Simulation summary

r2SCAN+U gives Tm2V2O7 pyrochlore a mean on site force constant (Tm) of 205 N/m, a mean on site force constant (V) of 291 N/m and a mean on site force constant (O) of 194 N/m.